Within SevenNet-l3i5 (machine-learned potential), Sr substituting for In in CuInTe2 (I-42d) (1 in 8) is found to have a ΔE_sub of -1.3 eV.
the YScCSe (11-20) surface (#160) (8.9 Å thick film) was studied in r2SCAN+rVV10, where its ionization energy equals 3.9 eV.
The (100) surface of ScRhSi3 (Cmmm) (7.8 Å film) was studied in PBEsol, where its WF equals 4.6 eV.
Within PBEsol, Hf substituting for Nb in Nb8Fe2PdSb4 (C2) (1 in 16) is found to have a density of states N(E) averaged over approximately EF ± 0.4 eV of 0.789 states/eV per atom.
Within OFR2, lutetium replacing lanthanum (Lu_La) (next to 10 Mg and 3 Pd) in Mg₄La₂PtPd (#38) (1 in every 6 substituted) (remark: doubtful: it includes the strain energy of another functional's geometry) is found to have a ΔE_sub of 0.3 eV.
Within r2SCAN+rVV10, P substituting for Pb in tetragonal PbTiO3 (P4mm) (1 in 8) (remark: doubtful: it includes the strain energy of another functional's geometry) is found to have a ΔE_sub of 1.5 eV.
Within HSE06, Cd substituting for Al (next to 7 Al and 5 W) in W2MoAl8 (C2/m) (1 in 24) is found to have a density of states N(E) averaged over approximately EF ± 0.4 eV of 0.173 states/eV per atom.
Zinc replacing tin (Zn_Sn) in CaIrGaSn (#36) (1 in every 8 substituted) was studied in HSE06, where its density of states N(E) averaged over approximately EF ± 0.4 eV equals 0.369 states/eV per atom.